Computed values

* boron substituting for carbon with added hydrogen close to the interface of SiO2 with the (0001) and (000-1) faces of 4H-SiC, interface 1 (SiO2 on the silicon face, (0001), of 4H-SiC), 1.3 Å into the 4H-SiC: r²SCAN (remark: one site in one model; shallow levels aren't counted; its depth differs with its charge) equilibrium defect charge for any Fermi-level position in the band gap of 4H-SiC 0.00 e